Compound & Symmetry & Theory & Remark & Total magnetic moment per atom [Bohr magnetons per atom] \\
\hline
monoclinic CuGaO & P2_1/m & r²SCAN & - & 0.00 \\
triclinic Au2GeSiP2 & P1 & r²SCAN+rVV10 & - & 0.00 \\
Mn3TiN3 & P4/nmm & r²SCAN & - & 0.20 \\
zircon-type LuPO4 & I4_1/amd & r²SCAN & - & 0.00 \\
monoclinic ZnBe2S3 & Cc & r²SCAN+rVV10 & - & 0.00 \\
monoclinic FePdSnGeS4 & P2_1/c & r²SCAN+rVV10 & - & 0.00 \\
Sn3NbTe5 & Amm2 & r²SCAN+rVV10 & the magnetic order is undecided & 0.09 \\
hexagonal Hf2TiO3 & P-62m & r²SCAN+rVV10 & - & 0.00 \\
monoclinic Hf2TiN2 & C2/m & r²SCAN & - & 0.00 \\
monoclinic CaCuP4O12 & C2/c & r²SCAN & - & 0.00 \\
La2WO5 & C2/m & r²SCAN & - & 0.00 \\
Ga2MoO6 & P21/c & r²SCAN+rVV10 & - & 0.00 \\
rhombohedral Ga2GeSi2Te3 & R3m & rev-vdW-DF2 & - & 0.00 \\
Ba4IrO6(O2) & P21/m & r²SCAN & - & 0.00 \\
monoclinic Zn2SnO3(CO3) & P2/m & r²SCAN+rVV10 & - & 0.00 \\
Cu3Sn2O5 & P21/c & r²SCAN+rVV10 & - & 0.00 \\